Simulation summary

Crystal  Symmetry  System  Theory  Remark  Result
wurtzite GaN  P63mc  F on N's site next to Ge on Ga's site, net spin 1 μB at charge +2 and 0 μB at charge +1  HISS  one charge is never the lowest (negative U); the pair isn't bound at some charges; such values missed their lab check  reorganisation energy λ for q = +2, starting at the q = +1 equilibrium geometry 1.08 eV; Huang–Rhys factor in charge state +2, starting from the geometry of charge state +1 30; effective vibrational energy ħΩ of the charge +2 state along the +2/+1 configuration coordinate 33 meV; reorganisation energy λ for q = +1, starting at the q = +2 equilibrium geometry 1.12 eV; Huang–Rhys factor in charge state +1, starting from the geometry of charge state +2 30; effective vibrational energy ħΩ of the charge +1 state along the +2/+1 configuration coordinate 34 meV
α-quartz SiO2  P3221  C on O's site next to interstitial Li, net spin 0 μB at charge +3 and 1 μB at charge +2  r²SCAN  the same atoms are lower as another defect; one charge is never the lowest (negative U); the pair isn't bound at some charges; an unsure charge correction; such values missed their lab check  reorganisation energy λ for q = +3, starting at the q = +2 equilibrium geometry 1.36 eV; Huang–Rhys factor in charge state +3, starting from the geometry of charge state +2 22; effective vibrational energy ħΩ of the charge +3 state along the +3/+2 configuration coordinate 52 meV; reorganisation energy λ for q = +2, starting at the q = +3 equilibrium geometry 1.44 eV; Huang–Rhys factor in charge state +2, starting from the geometry of charge state +3 22; effective vibrational energy ħΩ of the charge +2 state along the +3/+2 configuration coordinate 57 meV
monoclinic ZrO2  No. 14  Au incorporated on the Zr sublattice (Au_Zr), overall spin moment 0 μB when the defect charge is +1, 1 μB when it is 0  DD-r2SCAN  one charge is never the lowest (negative U); from an extrapolated curve; such values missed their lab check  reorganisation energy λ for q = +1, starting at the q = 0 equilibrium geometry 3.50 eV
rhombohedral LaAlO3  R-3c  vanadium (V, which isn't a vacancy) on Al's site, net spin 2 μB at charge 0 and 3 μB at charge -1  DD-r2SCAN  such values missed their lab check  reorganisation energy λ for q = 0, starting at the q = -1 equilibrium geometry 1.05 eV; Huang–Rhys factor in charge state 0, starting from the geometry of charge state -1 20; effective vibrational energy ħΩ of the charge 0 state along the 0/-1 configuration coordinate 45 meV; reorganisation energy λ for q = -1, starting at the q = 0 equilibrium geometry 1.02 eV; Huang–Rhys factor in charge state -1, starting from the geometry of charge state 0 20; effective vibrational energy ħΩ of the charge -1 state along the 0/-1 configuration coordinate 44 meV
α-Al2O3  No. 167  W incorporated on the Al sublattice (W_Al), overall spin moment 1 μB when the defect charge is -2, 0 μB when it is -3  HISS  one charge is never the lowest (negative U); a lower state was found; such values missed their lab check  reorganisation energy λ for q = -2, starting at the q = -3 equilibrium geometry 1.86 eV; reorganisation energy λ for q = -3, starting at the q = -2 equilibrium geometry 1.65 eV
wurtzite AlN  P63mc  Ag on Al's site, net spin 3 μB at charge +1 and 2 μB at charge 0  DD-r2SCAN  such values missed their lab check  reorganisation energy λ for q = +1, starting at the q = 0 equilibrium geometry 0.51 eV; Huang–Rhys factor in charge state +1, starting from the geometry of charge state 0 8.3; effective vibrational energy ħΩ of the charge +1 state along the +1/0 configuration coordinate 47 meV; reorganisation energy λ for q = 0, starting at the q = +1 equilibrium geometry 0.52 eV; Huang–Rhys factor in charge state 0, starting from the geometry of charge state +1 8.3; effective vibrational energy ħΩ of the charge 0 state along the +1/0 configuration coordinate 50 meV
bixbyite In2O3  No. 206  Na incorporated on the In sublattice (Na_In), In site with 6 O ligands, mean bond length 2.19 Å, net spin moment 1 μB when the charge is +1 and 0 μB when it is 0  DD-r2SCAN  the same atoms are lower as another defect; such values missed their lab check  reorganisation energy λ for q = +1, starting at the q = 0 equilibrium geometry 0.73 eV; Huang–Rhys factor in charge state +1, starting from the geometry of charge state 0 22; effective vibrational energy ħΩ of the charge +1 state along the +1/0 configuration coordinate 26 meV; reorganisation energy λ for q = 0, starting at the q = +1 equilibrium geometry 1.28 eV; Huang–Rhys factor in charge state 0, starting from the geometry of charge state +1 34; effective vibrational energy ħΩ of the charge 0 state along the +1/0 configuration coordinate 34 meV
Ge  -  S–Bi defect pair (S_Ge–Bi_Ge), overall spin moment 1 μB when the defect charge is 0, 0 μB when it is -1  HSE  it has rearranged away from the named sites; one charge is never the lowest (negative U); such values missed their lab check  reorganisation energy λ for q = 0, starting at the q = -1 equilibrium geometry 0.31 eV; Huang–Rhys factor in charge state 0, starting from the geometry of charge state -1 45; effective vibrational energy ħΩ of the charge 0 state along the 0/-1 configuration coordinate 7 meV; effective vibrational energy ħΩ of the charge -1 state along the 0/-1 configuration coordinate 12 meV; full width at half maximum of the emission band at 0 K for hole capture at charge -1 0.12 eV
A-La2O3  -  C incorporated on the La sublattice (C_La), μ_tot(q = 0) = 1 μB, μ_tot(q = -1) = 0 μB, q = 0 in a metastable atomic configuration  HISS  it has rearranged away from the named sites; one charge is never the lowest (negative U); such values missed their lab check  reorganisation energy λ for q = 0, starting at the q = -1 equilibrium geometry 2.10 eV; reorganisation energy λ for q = -1, starting at the q = 0 equilibrium geometry 2.06 eV
HfZrO4  Pc  Sc on Hf's site next to a vacancy of O, on the O site with 2 Hf + 1 Zr neighbours at a mean 2.11 Å, net spin 1 μB at charge -2 and 0 μB at charge -3, in a metastable form at charge -2  DD-r2SCAN  the pair isn't bound at some charges; such values missed their lab check  reorganisation energy λ for q = -2, starting at the q = -3 equilibrium geometry 0.93 eV; Huang–Rhys factor in charge state -2, starting from the geometry of charge state -3 35; effective vibrational energy ħΩ of the charge -2 state along the -2/-3 configuration coordinate 20 meV; reorganisation energy λ for q = -3, starting at the q = -2 equilibrium geometry 0.85 eV; Huang–Rhys factor in charge state -3, starting from the geometry of charge state -2 27; effective vibrational energy ħΩ of the charge -3 state along the -2/-3 configuration coordinate 24 meV
h-BN  P63/mmc  Al on B's site, net spin 1 μB at charge -1 and 0 μB at charge -2  HSE  one charge is never the lowest (negative U); such values missed their lab check  reorganisation energy λ for q = -1, starting at the q = -2 equilibrium geometry 1.08 eV; Huang–Rhys factor in charge state -1, starting from the geometry of charge state -2 24; effective vibrational energy ħΩ of the charge -1 state along the -1/-2 configuration coordinate 41 meV; reorganisation energy λ for q = -2, starting at the q = -1 equilibrium geometry 1.00 eV; Huang–Rhys factor in charge state -2, starting from the geometry of charge state -1 20; effective vibrational energy ħΩ of the charge -2 state along the -1/-2 configuration coordinate 47 meV
InP  -  antisite In on the P sublattice (In_P), overall spin moment 2 μB when the defect charge is 0, 1 μB when it is -1  DD-r2SCAN  such values missed their lab check  reorganisation energy λ for q = 0, starting at the q = -1 equilibrium geometry 0.24 eV; Huang–Rhys factor in charge state 0, starting from the geometry of charge state -1 17; effective vibrational energy ħΩ of the charge 0 state along the 0/-1 configuration coordinate 13 meV; reorganisation energy λ for q = -1, starting at the q = 0 equilibrium geometry 0.26 eV; Huang–Rhys factor in charge state -1, starting from the geometry of charge state 0 17; effective vibrational energy ħΩ of the charge -1 state along the 0/-1 configuration coordinate 14 meV